First-principles data

According to r2SCAN+rVV10, the ligand transfer F* + Zn(CH3)2 → CH3* + ZnF(CH3), which hands CH3 to a top Al atom (originally bonded to 2 O and 2 F) on fluorinated α-Al2O3(0001), with 10.2 F per nm² (1.37 nm² cell) (remark: the starting site has a lower form) has a q$_{Bader}$(Al, reacting atom) at the TS of 2.55 e, a q$_{Bader}$(F, reacting atom) at the TS of -0.83 e, a q$_{Bader}$(Zn, reacting atom) at the TS of 1.01 e and a q$_{Bader}$(C, reacting atom) at the TS of -0.78 e.